cubic RbCdCl3 in Pm-3m, cubic | MACE-MPA-0 (machine-learned potential) | bulk modulus 25 GPa
Sr2ZrPbO6 in C2/m | SOGGA11 | formation energy -2.1 eV per atom
FePd8Cu2 intermetallic in C2/m, monoclinic, (001) in-plane biaxial strain of +2% | DFT (r2SCAN) | density of states within about 0.4 eV of the Fermi level 0.815 states/eV per atom | spin polarisation near the Fermi level -30.11 % | largest spin moment on one atom 3.640 μB | energy relative to the unstrained cell 8.620 meV/atom | mean in-plane stress, positive in tension 4.749 GPa
Ta2WFe intermetallic in P4/mmm, tetragonal, spins antiparallel between neighbouring (110) planes | DFT (r2SCAN) | density of states within about 0.4 eV of the Fermi level 0.755 states/eV per atom | largest spin moment on one atom 1.238 μB